DFT-r2SCAN predicts that a Ga atom (neighbours O at 1.80, 1.86 and 1.88 Å; H at 1.65 Å; nearest metal Zn at 2.99 Å; 1.65 Å from the defect) at an O vacancy holding one H (charge +1; as H on metal; the missing O was bonded to 2 Ga and 1 Zn; nearest metals Ga at 1.7 Å, Ga at 1.8 Å, Zn at 3.4 Å, Ga at 3.9 Å and In at 3.9 Å) in a-InGaZnO$_4$ at a low density of 5.24 g/cm³ (remark: not checked against measurements; a learned potential made the glass; without the cell's charged background, about 0.2 eV higher per unit of positive charge; with the core hole its sign may differ) has an initial-state ΔBE(Ga 1s) vs. the Ga mean in the defect-free film of 0.36 eV and a Ga 1s binding energy shift without final-state effects, relative to the same atom in the absence of the defect of 0.76 eV.